Calculated properties

LaCl3 (10-10) surface, reaction La(acnac)* + Cl* + Hacnac(g) → La(acnac)2* + HCl(g) (acnac = 4-iminopent-2-en-2-olate) at a top La atom (originally bonded to 8 Cl), 1.96 nm² surface cell; rev-vdW-DF2//r²SCAN+rVV10 (remark: not checked against measurements); energy change on ligand uptake 0.06 eV
YF3 (010) surface, reaction Y(OCH3)* + F* + CH3OH(g) → Y(OCH3)2* + HF(g) at a top Y atom (originally bonded to 8 F), 1.66 nm² surface cell; ωB97M-V//r²SCAN+rVV10 (remark: not checked against measurements); energy change on ligand uptake 0.49 eV
GaF3(01-12) carrying one additional GaF3 formula unit, reaction Ga* + PMe3(g) → Ga(PMe3)* at the added Ga atom (originally bonded to 6 F), 2.01 nm² surface cell; RPBE//r²SCAN+rVV10 (remark: not checked against measurements; a state may be metastable); energy change on ligand uptake -1.57 eV
CoCl2(10-14) with one added CoCl2 unit, reaction Co* + Cl* + H(Me2amd)(g) → Co(Me2amd)* + HCl(g) (Me2amd = N,N'-dimethylacetamidinate) at the added Co atom (originally bonded to 4 Cl), 1.49 nm² cell; RPBE//r²SCAN+rVV10 (remark: not checked against measurements; another spin state is close in energy; its electronic state is in doubt); energy change on ligand uptake 0.27 eV
clean MgO(100), reaction MgCl2(THF)* + THF(g) → MgCl2(THF)2* at a top Mg atom (originally bonded to 5 O), 1.41 nm² surface cell; rev-vdW-DF2//r²SCAN+rVV10 (remark: not checked against measurements; a state may be metastable); energy change on ligand uptake -0.22 eV
(01-12) surface of α-AlF3 at its hexacoordinate site, reaction Al* + F* + Ga(NMe2)3(g) → Al(NMe2)* + GaF(NMe2)2(g) at a top Al atom (originally bonded to 6 F), 1.92 nm² surface cell; r²SCAN+rVV10 (remark: not checked against measurements); energy change on ligand uptake 0.37 eV
(100) surface of β-ZrF4, reaction Zr* + PEt3(g) → Zr(PEt3)* at a top Zr atom (originally bonded to 6 F), 1.54 nm² surface cell; RPBE//r²SCAN+rVV10 (remark: not checked against measurements); energy change on ligand uptake -0.28 eV
fluorinated (111)-oriented slab of bixbyite In2O3 with 3.4 × 10¹⁴ fluorine atoms per cm², reaction In* + PEt3(g) → In(PEt3)* at a top In atom (originally bonded to 3 O and 3 F), 1.78 nm² surface cell; HSE06-D3(BJ)//r²SCAN+rVV10 (remark: not checked against measurements; a state may be metastable); energy change on ligand uptake -1.41 eV
GaN (0001) slab carrying 0.75 Cl per top Ga, reaction Ga(tfac)* + Cl* + Htfac(g) → Ga(tfac)2* + HCl(g) (tfac = trifluoroacetylacetonate) at a top Ga atom (originally bonded to 3 N and 2 Cl), 1.05 nm² surface cell; r²SCAN+rVV10 (remark: not checked against measurements; a state may be metastable; crowded by its periodic images; the polar slab has an unscreened field); energy change on ligand uptake 2.75 eV
CuCl (110) surface, reaction Cu(PEt3)* + PEt3(g) → Cu(PEt3)2* at a top Cu atom (originally bonded to 3 Cl), 1.60 nm² surface cell; rev-vdW-DF2//r²SCAN+rVV10 (remark: not checked against measurements; the whole slab distorted, so it may not be the real surface); energy change on ligand uptake -1.24 eV
bare bixbyite Sc2O3(111), reaction Sc(OCH3)* + CH3OH(g) → Sc(OCH3)2* + H* (on O) at a top Sc atom (originally bonded to 5 O), 1.67 nm² cell; RPBE//r²SCAN+rVV10 (remark: not checked against measurements; a state may be metastable); energy change on ligand uptake -0.60 eV
rutile SnO2(110) fluorinated to a coverage of 9.3 F atoms/nm², reaction Sn* + NMe3(g) → Sn(NMe3)* at a top Sn atom (originally bonded to 5 O and 1 F), 1.29 nm² surface cell; r²SCAN+rVV10 (remark: not checked against measurements; a state may be metastable; sensitive to the slab's thickness); energy change on ligand uptake -0.47 eV
β-ZrF4(100) with one extra ZrF4 unit, reaction ZrH* + F* + SiH4(g) → ZrH2* + SiH3F(g) at the added Zr atom (originally bonded to 6 F), 1.54 nm² surface cell; r²SCAN+rVV10 (remark: not checked against measurements); energy change on ligand uptake 0.63 eV
fluorinated α-phase Al2O3(0001) with 10.2 F per square nanometre, reaction Al* + CH3CN(g) → Al(CH3CN)* at a top Al atom (originally bonded to 3 F and 3 O), rebuilt surface, 1.37 nm² simulation cell; RPBE//r²SCAN+rVV10 (remark: not checked against measurements; the surface has many rebuilt forms, and lower ones may exist); energy change on ligand uptake -1.34 eV
F-covered monoclinic ZrO2(-111), 18.0 F atoms/nm², reaction Zr(NMe2)2* + F* + Ga(NMe2)3(g) → Zr(NMe2)3* + GaF(NMe2)2(g) at a top Zr atom (originally bonded to 6 F; already out on the surface, 6.4 Å from its lattice site), rebuilt surface, 1.33 nm² simulation cell; RPBE//r²SCAN+rVV10 (remark: not checked against measurements; includes a rearrangement of the surface; the last uptake includes an O atom's return to its site; the surface has many rebuilt forms, and lower ones may exist; the surface is metastable, as it has a lower form); energy change on ligand uptake 0.08 eV
ScF3(100) at its fivefold site, reaction Sc* + NMe3(g) → Sc(NMe3)* at a top Sc atom (originally bonded to 5 F), 1.62 nm² cell; r²SCAN+rVV10 (remark: not checked against measurements; includes a rearrangement of the surface); energy change on ligand uptake -1.79 eV